Formula	Space group	System	Method	Remark	Result
BaSrAg2Te2F2	P4mm, tetragonal	Ca substituting for Sr, 1-in-4 replacement	PBEsol	-	ΔE_sub 0.39 eV
intermetallic Mo2W6Cr	Immm, orthorhombic	-	HISS	doubtful: it includes the strain energy of another functional's geometry	E_mix (ref. Mo8Cr and W8Cr, both I4/mmm) -10.59 meV per atom